Task: estimate the B3LYP-D4/C-PCM result for the second transition state in the aqueous cleavage of the Ge-O bond of Ge(OH)3-OSiH3 (a cluster model of SiGe's oxide) by HF2⁻ (1 further explicit water, etchant at 1 mol/L, associative path; at this point: Ge-O breaks and H transfer).
Answer: internuclear distance of the scissile Ge–O bond to the leaving group 2.081 Å and unsigned wavenumber of the imaginary mode 147 cm⁻¹

Task: estimate the B3LYP-D4/C-PCM result for the second transition state in the aqueous cleavage of the Ge-O bond of Ge(GeH3)3-OGeH3 (a cluster model of germanium's native oxide) by acid hydrolysis with H3O⁺ (3 further explicit waters, etchant at 1 mol/L, associative path; at this point: Ge-O breaks and H transfer).
Answer: internuclear distance of the scissile Ge–O bond to the leaving group 2.734 Å and unsigned wavenumber of the imaginary mode 470 cm⁻¹

Task: estimate the B3LYP-D4/C-PCM result for the intermediate in the aqueous cleavage of the Ge-O bond of Ge(GeH3)3-OGeH3 (a cluster model of germanium's native oxide) by HF (3 further explicit waters, etchant at 1 mol/L, associative path; at this point: adduct).
Answer: internuclear distance of the scissile Ge–O bond to the leaving group 2.510 Å, Ge–F distance to the incoming group 1.928 Å and new bond–leaving group bond angle 175 deg